Computed values

Compound	Case	Functional	Remark	Result
aqueous cleavage of the Sn-O bond of Sn(CH3)(OH)2-OSn(OH)2CH3 (a cluster model of a tin-oxo resist) by water (helped by NH3)	1 M etchant, +3 explicit H2O, hydrolytic cleavage	PBE0-D3(BJ)/SMD//B3LYP-D4	this method missed its lab check; no saddle was found, so a constrained structure stands in for it; includes the metal's uptake of water; the metal may hold too few waters; forms with a further bridge, which can be much lower, were left out	G(TS) − ΣG(isolated reactants) for Sn–O bond cleavage at 25 °C 5.6 kJ mol⁻¹
splitting of the silicon–chlorine bond of SiH₂(SiH₃)–Cl (a cluster mimicking silicon etched with a halogen) by OH⁻ in water	direct reaction in 1 M etchant without forming an adduct, 3 extra explicit solvent waters	LC-ωPBE-D3(BJ)/SMD//B3LYP-D4	this method missed its lab check; no saddle was found, so a constrained structure stands in for it; in ωB97M-V/SMD it lies below a neighboring minimum, so is no barrier from that side	free-energy barrier from the separated reactants for Si–O bond formation and Si–Cl bond cleavage with hydrogen transfer at 25 °C 29.9 kJ mol⁻¹